Computed values

compound  space group  case  theory  result
tetragonal Ba2SeH2  I4/mmm, tetragonal  -0.8% uniaxial strain parallel to [100]  r2SCAN  ΔE vs. the undeformed cell 0.416 meV atom⁻¹; uniaxial stress (tension positive) -0.578 GPa
In2Ga2BAs5  R3m  -1.5% biaxial strain in the (0001) plane  MACE-MPA-0 (machine-learned potential)  ΔE vs. the undeformed cell 4.284 meV atom⁻¹; mean biaxial stress (tension positive) -1.919 GPa
hexagonal intermetallic Y3Ni2Ag3  P-62m, hexagonal  biaxially strained by +1% in the (0001) plane  r2SCAN  ΔE vs. the undeformed cell 1.777 meV atom⁻¹; mean biaxial stress (tension positive) 1.197 GPa
tetragonal intermetallic Mg6SnAl  P4/mmm, tetragonal  biaxially strained by +1.5% in the (100) plane  SevenNet-0 (machine-learned potential)  ΔE vs. the undeformed cell 1.526 meV atom⁻¹; mean biaxial stress (tension positive) 0.715 GPa